Task: estimate the GGA-PBE result for HfO2 (space group No. 136) (on the lattice of IrO2).
Answer: mean distance to the nearest neighbour 1.961 Å and mean distance from the Hf site to its 6 nearest neighbours 1.996 Å

Task: estimate the DFT-LDA result for Sr2MnO4 (space group No. 139) (+2.25% shear strain between [100] and [001]).
Answer: net magnetic moment 0.00 μB/atom

Task: estimate the PET-OMat-S (machine-learned potential) result for AuIn2Sn2 (space group No. 15).
Answer: volume 25.9 Å³/atom

Task: estimate the SevenNet-0 (machine-learned potential) result for CrNi3Tl2Se4 (space group P-4m2) (+0.5% uniaxial strain along [001]) (remark: doubtful: it relaxed to a cell whose proportions differ from the given one's by over 8%).
Answer: energy relative to the unstrained cell 0.035 meV/atom and uniaxial stress, positive in tension 0.106 GPa

Task: estimate the GGA-PBEsol result for Li7VO6 (space group No. 146).
Answer: bulk modulus 100 GPa

Task: estimate the GGA-PBE result for GaAlO3 (space group No. 8) (+3% uniaxial strain along [100]).
Answer: lattice constant a 12.55 Å, lattice constant b 2.987 Å, lattice constant c 5.743 Å, density 4.599 g/cm³, mean distance to the nearest neighbour 1.847 Å and shortest distance from Al to its first shell of neighbours 1.790 Å

Task: estimate the GGA-PBE result for HfPbSi2O8 (space group Pmmm).
Answer: mean electron effective mass 0.24 m_e

Q: What does PET-OMat-S (machine-learned potential) give for AuAsO2 (space group No. 166)?
A: The shear modulus (Hill average) is 22.28 GPa, the Young's modulus (Hill average) is 62.39 GPa, the elastic constant C11 is 123.6 GPa, the elastic constant C12 is 61.65 GPa, the elastic constant C13 is 101.0 GPa and the elastic constant C33 is 270.3 GPa.

Q: What does r²SCAN give for TaSiAs (space group No. 129) (+0.5% biaxial strain in the (001) plane)?
A: The density of states within about 0.2 eV of the Fermi level is 0.252 states/eV per atom, the energy relative to the unstrained cell is 0.894 meV/atom and the mean in-plane stress, positive in tension is 1.734 GPa.

Task: estimate the GGA-PBE result for CdAgPO4 (space group No. 63) (-0.5% biaxial strain in the (001) plane).
Answer: mean electron effective mass 0.33 m_e

Task: estimate the PBE+D3(BJ) result for ordered GaTe0.25Se0.75 (space group No. 156).
Answer: formation energy -0.48 eV/atom

Q: What does HSE06@PBE give for AlBN2 (space group R3m) (+2% biaxial strain in the (0001) plane)?
A: The calculated smallest direct gap is 5.394 eV.

Q: What does GGA-PBE give for HfWC2 (space group No. 123)?
A: The formation energy is -0.40 eV/atom.

Q: What does r2SCAN+SOC give for Hf2VTiSi4 (space group No. 6) (remark: doubtful: it includes the strain energy of another functional's geometry)?
A: The formation energy is -0.67 eV/atom.

Task: estimate the GGA-PBE result for Ca2PI (space group No. 166) (remark: without LO-TO splitting).
Answer: highest zone-center phonon frequency 244 cm-1

Task: estimate the MACE-MPA-0 (machine-learned potential) result for MgAl (space group Imma).
Answer: volume 19.4 Å³/atom